{"formula": "NaAl(CO3)2", "sg": "R-3", "case": "(0001) surface", "xc": "DFT (r2SCAN)", "E_vac − E_VBM [eV]": 4.98}